Calculated properties

clean (10-10) surface of β-Si3N4, surface N atom (bonded to 2 Si, and to C of the adsorbate; level with the adsorbate-free surface's top heavy atom; one of 2 alike) beside intact adsorbed CO, coverage 0.76 per nm²; r2SCAN ΔSCF on r2SCAN+rVV10 geometries (remark: its lab check passed, but had no case like this; a bond of the surface opens); binding energy E_b of the nitrogen 1s level with respect to the vacuum level of the surface without adsorbates (calibrated to one measured line) 403.76 eV; ΔE_B(N 1s) relative to the substrate line 0.24 eV; initial-state contribution to the N 1s core-level shift relative to the substrate peak 0.02 eV; final-state relaxation term in BE(N 1s) − BE(substrate N 1s) 0.22 eV
OH-terminated α-cristobalite SiO2(101) bearing 4.9 single Si–OH groups per square nanometer, N atom (in C4H12NO3Si; bonded to 2 C and Si) of the adsorbed product of the step O-SiH2(NEt2)* + O3 → O-SiH2(NEtCHMe-OOOH)* (earlier: SiH2(NEt2)2 binds at O-H and loses NEt2 as HNEt2), coverage 0.61 per nm²; HSE06 ΔSCF on r2SCAN+rVV10 geometries (remark: its lab check passed, but had no case like this; the product may have lower forms); binding energy E_b of the nitrogen 1s level with respect to the vacuum level of the surface without adsorbates (calibrated to one measured line) 404.45 eV
hydroxyl-covered monoclinic HfO2(-111) with OH densities of 2.3 nm⁻² (terminal) and 2.3 nm⁻² (bridging), N atom (bonded to 2 C and Hf; one of 4 alike) of intact adsorbed Hf(NEt2)4, coverage 0.57 per nm²; HSE06 ΔSCF on r2SCAN+rVV10 geometries (remark: its lab check passed, but had no case like this; at best metastable, as a reacted form is lower); binding energy E_b of the nitrogen 1s level with respect to the vacuum level of the surface without adsorbates (calibrated to one measured line) 401.97 eV
clean TiN(100), surface N atom (bonded to 5 Ti, and to C of the adsorbate; level with the adsorbate-free surface's top heavy atom) beside intact adsorbed CH2, coverage 0.86 per nm²; RPBE ΔSCF on r2SCAN+rVV10 geometries (remark: its lab check passed, but had no case like this); BE(N 1s) relative to the Fermi edge with single-line experimental calibration 397.91 eV; ΔE_B(N 1s) relative to the substrate line 0.70 eV
hydroxylated wurtzite ZnO(0001) surface with 5.6 OH per nm² in bridge sites, N atom (in C4H13N2OSn; bonded to 2 C and Sn) of the adsorbed product of the step O-Sn(NMe2)3* + H2O → O-Sn(NMe2)2(OH)* + HNMe2 (earlier: Sn(NMe2)4 binds at O-H and loses NMe2 as HNMe2), coverage 0.92 per nm²; PBEsol ΔSCF on r2SCAN+rVV10 geometries (remark: its lab check passed, but had no case like this; the slab has an unscreened polarization field; the slab's own field lowers the top's lines by roughly 0.2 eV against the substrate's; the product may have lower forms); binding energy E_b of the nitrogen 1s level with respect to the vacuum level of the surface without adsorbates (calibrated to one measured line) 401.30 eV
bare, distorted (100) surface of cubic TaN, surface N atom (bonded to 5 Ta, and to W of the adsorbate; 0.5 Å below the adsorbate-free surface's top heavy atom) beside reacted W(NtBu)2(NMe2)2 (split into C10H24N3W (on N and Ta) and C2H6N (on Ta)), coverage 0.65 per nm²; RPBE ΔSCF on r2SCAN+rVV10 geometries (remark: its lab check passed, but had no case like this; the thin slab distorts; the surface is metastable, as it has a lower form; the slab is probably too thin, so it may be 0.4 eV off; other products may be lower); BE(N 1s) relative to the Fermi edge with single-line experimental calibration 398.37 eV; ΔE_B(N 1s) relative to the substrate line -0.08 eV